Simulation summary

Ge on La's site in hexagonal La2O3 (P-3m1) (charge 0, spin 1/2, about C3v symmetry, nucleus: La with 7 O at 2.38 to 2.76 Å, 5.22 Å from the atom with the most spin, mean of 3 alike) was studied in HSE06 (remark: this charge is never the stable one; the isotropic part lacks core polarization), where its principal ¹³⁹La hyperfine coupling of smallest magnitude equals 8.06 MHz, its ¹³⁹La A-tensor principal component (intermediate in magnitude) equals 8.12 MHz and its lanthanum-139 principal hyperfine constant Azz (largest in magnitude) equals 8.61 MHz.
Lanthanum incorporated on the zirconium sublattice next to fluorine incorporated on the oxygen sublattice in zircon (ZrSiO4) (charge +1, spin 1/2, about C1 symmetry, nucleus: La with 7 O at 2.25 to 2.46 Å and 1 F at 2.41 Å, part of the defect, 4.87 Å from the atom with the most spin) was studied in HSE06 (remark: the defect's images may have set the spin's place; the isotropic part lacks core polarization), where its principal ¹³⁹La hyperfine coupling of smallest magnitude equals 3.71 MHz, its ¹³⁹La A-tensor principal component (intermediate in magnitude) equals 3.80 MHz and its lanthanum-139 principal hyperfine constant Azz (largest in magnitude) equals 24.6 MHz.
Interstitial oxygen next to lanthanum incorporated on the aluminum sublattice in alpha-alumina (R-3c) (charge +1, spin 1/2, about C1 symmetry, nucleus: La with 11 O at 2.12 to 3.04 Å, part of the defect, 2.56 Å from the atom with the most spin) was studied in HSE06 (remark: the isotropic part lacks core polarization), where its principal ¹³⁹La hyperfine coupling of smallest magnitude equals -20.4 MHz, its ¹³⁹La A-tensor principal component (intermediate in magnitude) equals -21.3 MHz and its lanthanum-139 principal hyperfine constant Azz (largest in magnitude) equals -24.3 MHz.